With r2SCAN+D3(BJ), we obtain for a freestanding sheet of ordered PtS0.5Se1.5 [P2/m, no. 10] (2 layers thick) an E_vac − E_VBM of 5.4 eV.
Calculations on the (10-10) w-BN surface [P6_3mc, no. 186] (11.0 Å thick) with hybrid DFT (HSE06) yield an E_vac − E_VBM of 7.3 eV.